| Compound | System | Theory | Remark | O 1s XPS binding energy shift (initial-state approximation) referenced to the mean of all O sites in the defect-free film [eV] | Initial-state O 1s core-level binding energy shift relative to the same atom in the defect-free structure [eV] |
|---|---|---|---|---|---|
| In-Ga-O in the amorphous phase (In:Ga at. ratio 1:5) | O atom (bonded to 3 Ga; 2.86 Å from the defect) at an O vacancy holding one H (charge -1; as H on metal; the missing O was bonded to 3 Ga; nearest metals Ga at 1.4 Å, Ga at 1.9 Å, Ga at 2.0 Å, Ga at 3.2 Å and Ga at 3.5 Å) | DFT (r2SCAN) | not checked against measurements; a learned potential made the glass; metals trap two of the electrons, and in HSE06 such forms are almost never as stable as charge +1; without the cell's charged background, about 0.2 eV higher per unit of positive charge; with the core hole its sign may differ | -0.05 | -0.12 |
| amorphous form of InGaZnO4 | O atom (bonded to 1 In and 2 Ga; 3.03 Å from the defect) at an O vacancy with one H 3.5 Å away (charge -1; as H on metal; the missing O was bonded to 3 In and 1 Ga; the metals nearest to the vacant site are In at 1.6 Å, In at 1.8 Å, In at 2.2 Å, Zn at 3.5 Å and Ga at 3.6 Å) | DFT (r2SCAN) | not checked against measurements; a learned potential made the glass; metals trap two of the electrons, and in HSE06 such forms are almost never as stable as charge +1; without the cell's charged background, about 0.2 eV higher per unit of positive charge; with the core hole its sign may differ | 0.20 | 0.11 |
| In-Zn-O in the amorphous phase (In:Zn at. ratio 2:1) | O atom (bonded to 4 In; 2.46 Å from the defect) at interstitial H (charge +1; as a hydroxyl; nearest metals In at 2.6 Å, Zn at 2.6 Å, In at 2.7 Å, In at 2.7 Å and In at 3.0 Å) | DFT (r2SCAN) | not checked against measurements; a learned potential made the glass; includes a lasting rearrangement of the glass; without the cell's charged background, about 0.2 eV higher per unit of positive charge; with the core hole its sign may differ | 0.05 | -0.04 |
| amorphous mixed oxide of indium, gallium and zinc in the atomic proportions 3:2:1 | O atom (bonded to 2 In and 1 Ga; to 2 In and 2 Ga without the defect; 3.37 Å from the defect) at interstitial H (charge -1; as a hydroxyl; nearest metals Ga at 2.4 Å, In at 2.8 Å, In at 3.0 Å, In at 3.2 Å and Ga at 3.2 Å) | DFT (r2SCAN) | not checked against measurements; a learned potential made the glass; it may ionize in a larger cell; metals trap two of the electrons, and in HSE06 such forms are almost never as stable as charge +1; includes a lasting rearrangement of the glass; without the cell's charged background, about 0.2 eV higher per unit of positive charge; with the core hole its sign may differ | -0.58 | -0.71 |